Computed values

Within rev-vdW-DF2, the band of the umbrella of CH3 bonded to Si (3 modes per cell) at the reacting site after the step Hf-O-H* + SiMe3(NMe2) → Hf-O-SiMe3* + HNMe2 (earlier: HfCl4 binds at O-H and loses Cl as HCl, then H2O replaces the grafted group's Cl with OH, releasing HCl (three times)) on α-cristobalite SiO₂(101) surface with 4.9 single silanol groups per nm² (1.6 nm² cell) (remark: such values missed their lab check in r2SCAN+rVV10; another conformer than in r2SCAN+rVV10; the product may have lower forms) is found to have a harmonic wavenumber (intensity-weighted mean) of 1237 cm-1.
Within r²SCAN+rVV10, the band of the bend of GeH bonded to Ge and two Si (2 modes per cell) at the reacting site after the step Ge2H6(g) → Ge2H5* + H* (at the two atoms of one dimer (bare Ge and bare Ge)) on clean Si(001)-2×1 (2.4 nm² cell) (remark: the product may have lower forms) is found to have a harmonic wavenumber (intensity-weighted mean) of 563 cm-1 and a harmonic wavenumber with D in place of H of 402 cm-1.
The band of the bend of OH bonded to two Zn (mixed with the bend of OH bonded to Ga and In; the lower in wavenumber of 2 such; one mode per cell) at the reacting site before the step O-SiH2(NEt2)* + H2O → O-SiH2(OH)* + HNEt2 (earlier: SiH2(NEt2)2 binds at O-H and loses NEt2 as HNEt2) on amorphous InGaZnO₄ surface model (OH coverage = 6.9 nm⁻²) (1.2 nm² cell) was studied in rev-vdW-DF2 (remark: such values missed their lab check in r2SCAN+rVV10; one small patch, and a learned potential made the glass), where its harmonic wavenumber equals 719 cm-1.
Within RPBE at r²SCAN's lattice, a Si(In)-Oᵢ pair in bixbyite indium sesquioxide (charge +2, C1 symmetry, local vibrational mode: the 2nd highest of 5, mainly a stretch of O-Si) (remark: its lab check passed, but had no case like this) is found to have a harmonic wavenumber of 715 cm-1.